Compound	System	Functional	Remark	Result
gas-phase reaction Ru(C2Me2)(CO)4 → Ru(CO)4 + butyne	C2Me2: 2-butyne, butyne: 2-butyne	a collision-limit estimate on PBE0-D3(BJ)	not checked against measurements	common logarithm of an upper bound on the high-pressure-limit rate constant in s⁻¹ at 200 °C 6.7; common logarithm of an upper bound on the high-pressure-limit rate constant in s⁻¹ at 300 °C 8.8; common logarithm of an upper bound on the high-pressure-limit rate constant in s⁻¹ at 400 °C 10.3
the gas-phase reaction WF → W + F	-	a collision-limit estimate on ωB97M-V//PBE0-D3(BJ)	not checked against measurements; a ground state's spin is unsure	common logarithm of an upper bound on the high-pressure-limit rate constant in s⁻¹ at 200 °C -42.9; common logarithm of an upper bound on the high-pressure-limit rate constant in s⁻¹ at 300 °C -32.8; common logarithm of an upper bound on the high-pressure-limit rate constant in s⁻¹ at 400 °C -25.7
gas-phase reaction HfCpMe3 → HfCpMe2 + Me	-	a collision-limit estimate on r2SCAN-D4//PBE0-D3(BJ)	not checked against measurements	common logarithm of an upper bound on the high-pressure-limit rate constant in s⁻¹ at 200 °C -14.6; common logarithm of an upper bound on the high-pressure-limit rate constant in s⁻¹ at 300 °C -8.8; common logarithm of an upper bound on the high-pressure-limit rate constant in s⁻¹ at 400 °C -4.7
the gas-phase reaction Li(allyl) → Li + allyl	-	a collision-limit estimate on ωB97M(2)//PBE0-D3(BJ)	not checked against measurements	common logarithm of an upper bound on the high-pressure-limit rate constant in s⁻¹ at 200 °C -6.8; common logarithm of an upper bound on the high-pressure-limit rate constant in s⁻¹ at 300 °C -2.8; common logarithm of an upper bound on the high-pressure-limit rate constant in s⁻¹ at 400 °C 0.1
gas-phase reaction SnMe3(OMe) → SnMe3 + OMe	-	a collision-limit estimate on PBE0-D3(BJ)	not checked against measurements	common logarithm of an upper bound on the high-pressure-limit rate constant in s⁻¹ at 200 °C -17.2; common logarithm of an upper bound on the high-pressure-limit rate constant in s⁻¹ at 300 °C -10.9; common logarithm of an upper bound on the high-pressure-limit rate constant in s⁻¹ at 400 °C -6.6
gas-phase reaction IrCp(chd) → Ir(chd) + Cp	chd: 1,3-cyclohexadiene	a collision-limit estimate on ωB97M(2)//PBE0-D3(BJ)	not checked against measurements	common logarithm of an upper bound on the high-pressure-limit rate constant in s⁻¹ at 200 °C -40.6; common logarithm of an upper bound on the high-pressure-limit rate constant in s⁻¹ at 300 °C -29.8; common logarithm of an upper bound on the high-pressure-limit rate constant in s⁻¹ at 400 °C -22.3
gas-phase reaction BCl3(thf) → BCl3 + THF	thf: tetrahydrofuran	a collision-limit estimate on r2SCAN-D4//PBE0-D3(BJ)	not checked against measurements; at the collision or kT/h limit	common logarithm of an upper bound on the high-pressure-limit rate constant in s⁻¹ at 400 °C 13.1
gas-phase reaction GeCl2(NHMe2) → GeCl2 + HNMe2	-	a collision-limit estimate on r2SCAN-D4//PBE0-D3(BJ)	not checked against measurements	common logarithm of an upper bound on the high-pressure-limit rate constant in s⁻¹ at 200 °C 5.9; common logarithm of an upper bound on the high-pressure-limit rate constant in s⁻¹ at 300 °C 8.1; common logarithm of an upper bound on the high-pressure-limit rate constant in s⁻¹ at 400 °C 9.6
the gas-phase reaction Rh(EtCp)(chd) → Rh(chd) + EtCp	chd: 1,3-cyclohexadiene	a collision-limit estimate on ωB97M(2)//PBE0-D3(BJ)	not checked against measurements; far from the other functionals; a structure keeps a stray imaginary mode	common logarithm of an upper bound on the high-pressure-limit rate constant in s⁻¹ at 200 °C -32.5; common logarithm of an upper bound on the high-pressure-limit rate constant in s⁻¹ at 300 °C -23.1; common logarithm of an upper bound on the high-pressure-limit rate constant in s⁻¹ at 400 °C -16.5
gas-phase reaction SnH3(NEtMe) → SnH3 + NEtMe	-	a collision-limit estimate on r2SCAN-D4//PBE0-D3(BJ)	not checked against measurements	common logarithm of an upper bound on the high-pressure-limit rate constant in s⁻¹ at 200 °C -5.7; common logarithm of an upper bound on the high-pressure-limit rate constant in s⁻¹ at 300 °C -1.5; common logarithm of an upper bound on the high-pressure-limit rate constant in s⁻¹ at 400 °C 1.5
gas-phase reaction WF4Cl2 → WF4Cl + Cl	-	a collision-limit estimate on r2SCAN-D4//PBE0-D3(BJ)	not checked against measurements	common logarithm of an upper bound on the high-pressure-limit rate constant in s⁻¹ at 200 °C -17.7; common logarithm of an upper bound on the high-pressure-limit rate constant in s⁻¹ at 300 °C -11.5; common logarithm of an upper bound on the high-pressure-limit rate constant in s⁻¹ at 400 °C -7.1
gas-phase reaction GaCl2Br → GaClBr + Cl	-	a collision-limit estimate on r2SCAN-D4//PBE0-D3(BJ)	not checked against measurements	common logarithm of an upper bound on the high-pressure-limit rate constant in s⁻¹ at 200 °C -26.1; common logarithm of an upper bound on the high-pressure-limit rate constant in s⁻¹ at 300 °C -18.6; common logarithm of an upper bound on the high-pressure-limit rate constant in s⁻¹ at 400 °C -13.3
gas-phase reaction Mo(C6H6)(CO)3 → Mo(CO)3 + C6H6	-	a collision-limit estimate on PBE0-D3(BJ)	not checked against measurements	common logarithm of an upper bound on the high-pressure-limit rate constant in s⁻¹ at 200 °C -8.9; common logarithm of an upper bound on the high-pressure-limit rate constant in s⁻¹ at 300 °C -4.1; common logarithm of an upper bound on the high-pressure-limit rate constant in s⁻¹ at 400 °C -0.7
the gas-phase reaction LaF2 → LaF + F	-	a collision-limit estimate on r2SCAN-D4//PBE0-D3(BJ)	not checked against measurements	common logarithm of an upper bound on the high-pressure-limit rate constant in s⁻¹ at 200 °C -56.4; common logarithm of an upper bound on the high-pressure-limit rate constant in s⁻¹ at 300 °C -43.9; common logarithm of an upper bound on the high-pressure-limit rate constant in s⁻¹ at 400 °C -35.1
the gas-phase reaction Pt(PF3)2 → Pt(PF3) + PF3	-	a collision-limit estimate on CCSD(T)//PBE0-D3(BJ)	not checked against measurements	common logarithm of an upper bound on the high-pressure-limit rate constant in s⁻¹ at 200 °C -1.5; common logarithm of an upper bound on the high-pressure-limit rate constant in s⁻¹ at 300 °C 1.8; common logarithm of an upper bound on the high-pressure-limit rate constant in s⁻¹ at 400 °C 4.2
gas-phase reaction HfCl3(NMe2) → HfCl3 + NMe2	-	a collision-limit estimate on CCSD(T)//PBE0-D3(BJ)	not checked against measurements	common logarithm of an upper bound on the high-pressure-limit rate constant in s⁻¹ at 200 °C -26.2; common logarithm of an upper bound on the high-pressure-limit rate constant in s⁻¹ at 300 °C -18.4; common logarithm of an upper bound on the high-pressure-limit rate constant in s⁻¹ at 400 °C -12.8